DFT results

At the r2SCAN meta-GGA level, ThRh2 in P63/mmc, No. 194 shows a 11 component of the elastic stiffness tensor in Voigt notation of 213 GPa, a 12 component of the elastic stiffness tensor in Voigt notation of 171 GPa, a 13 component of the elastic stiffness tensor in Voigt notation of 103 GPa, a 33 component of the elastic stiffness tensor in Voigt notation of 228 GPa and a 44 component of the elastic stiffness tensor in Voigt notation of 30.0 GPa.

At the r2SCAN meta-GGA level, Nb5PdAu4 in P4/mmm, No. 123 shows a ρλ product along the least favorable axis of 16.5 ×10⁻¹⁶ Ω m².

According to r2SCAN meta-GGA, Cs2Tl3Pb in C2/c, No. 15 has a D(E_F) with spin-orbit interaction of 0.58 per eV per atom.

At the r2SCAN+U+rVV10 level, RbCaMnCl6 in C2 shows a magnetic moment at the Mn site of 3.78 μB.

At the r2SCAN meta-GGA level, Sc5Si6 in Cmmm, No. 65 shows a ρλ product along the least favorable axis of 43.9 ×10⁻¹⁶ Ω m².

According to r2SCAN meta-GGA, Nb2CrIr9 in P4/mmm has a magnetic moment at the Nb site of 0.04 μB and a magnetic moment at the Cr site of 2.43 μB.

According to r2SCAN+U, V2(PO4)3 in P21/c, No. 14 has a K_0 of 65 GPa.

According to r2SCAN meta-GGA, Sc4PS4 in I4/m has a reflectance (λ = 450 nm) of 32 %, a reflectance (λ = 550 nm) of 29 %, a reflectance (λ = 633 nm) of 27 % and a reflectance (λ = 650 nm) of 26 %.

At the r2SCAN meta-GGA level, WRh6Sn in P4/mmm, No. 123 shows a Sn 5p electron count per atom (filled states) of 2.5 and a normalized first moment of the occupied Sn 5p projected density of states about E_F of -4.35 eV.

According to r2SCAN meta-GGA, Y4InSi in P21/m, No. 11 has a volume magnetization μ_0M of 0.057 T and a spin polarisation at the Fermi level of 41 %.

At the r2SCAN+rVV10 level, Hg3GaAsSCl4 in P63mc, No. 186 shows an average Hg Bader charge of 0.36 e, an average Ga Bader charge of 1.64 e, an average As Bader charge of 0.21 e, an average S Bader charge of -0.47 e and an average Cl Bader charge of -0.62 e.

According to r2SCAN meta-GGA, Ba2MgPt4In3 in P-4m2, No. 115 has a CIELAB lightness of 80, a CIELAB a* of 0.00, a color parameter b* of 16 and a C* (CIELAB color) of 16.